Computed values

OCH3-functionalized (101) face of α-cristobalite SiO2 (4.9 groups/nm²), band of the O-C stretch of CH3 bonded to O (mixed with the Si-O stretch of O bonded to C and Si; 8 modes per cell), cell covering 1.6 square nanometres by r2SCAN+rVV10 (remark: such values missed their lab check in r2SCAN+rVV10) => mean harmonic wavenumber weighted by IR intensity 1136 1/cm, harmonic band position after H → D exchange 1158 1/cm